First-principles data

* the gas-phase dissociative electron attachment e⁻ + MoOCl4 → MoOCl3 + Cl⁻: ωB97M-V//ωB97X-D3(BJ) (remark: not checked against measurements) 0 K thermochemical threshold energy -1.76 eV
* gaseous FeCpH(CO), name: carbonyl(cyclopentadienyl)hydridoiron: r2SCAN-D4//ωB97X-D3(BJ) (remark: the singlet is spin-contaminated, so the true gap may differ much) ΔE_elec(singlet − triplet) 0.22 eV